DFT results

a Si dangling bond with three O back-bonds plus an added F atom near the interface between SiO₂ and Si(110), model 2 (3.5 Å from interface 1 on the amorphous SiO₂ side) was studied in HISS (remark: one site in one model; the site was built around H, so may be tight; a lower structure may be missing; not checked against measurements), where its ΔE_pass (molecular F₂ reference, EF at Si midgap, negative if exothermic) equals -5.93 eV and its energy of the passivation reaction consuming HF and liberating 1/2 H₂, for a Fermi level in the middle of the Si gap (negative values exothermic) equals -2.89 eV.